{"formula": "Cs2MgSi", "sg": "#63", "xc": "SOGGA", "volume [Å³/atom]": 40}
{"formula": "4Hc-TaSe2", "sg": "#186", "case": "sheared by +4.5% between the [11-20] and [0001] axes", "xc": "r2SCAN+D3(BJ)", "density of states within about 0.4 eV of the Fermi level [states/eV per atom]": 0.636, "energy relative to the unstrained cell [meV/atom]": 1.659, "shear stress [GPa]": 0.508}
{"formula": "ZrTi3B2", "sg": "#1", "case": "P1 chemical order, 41% hetero-pairs", "xc": "PET-OMat-S (machine-learned potential)", "volume [Å³/atom]": 14}
{"formula": "Pt3S3TeSe2", "sg": "Cm", "case": "-1.6% biaxial strain in the (001) plane", "xc": "PBEsol", "longest distance from S to its first shell of neighbours [Å]": 2.431, "strain normal to the (001) plane [%]": 0.223}
{"formula": "Ti4Mn3Fe", "sg": "I4/mmm", "case": "-1.6% uniaxial strain along [001]", "xc": "SevenNet-0 (machine-learned potential)", "volume [Å³/atom]": 13}
{"formula": "C6H9N5Pd", "sg": "#2", "xc": "r2SCAN+rVV10", "mean electron mass [m_e]": 5.21}
{"formula": "Sc4ZnC2Pb", "sg": "#187", "xc": "LDA", "remark": "doubtful: it includes the strain energy of another functional's geometry", "energy of formation [eV/atom]": -0.5}
{"formula": "HfFeCoIn", "sg": "#216", "xc": "PET-OMat-S (machine-learned potential)", "remark": "without LO-TO splitting", "top optical phonon [cm-1]": 219}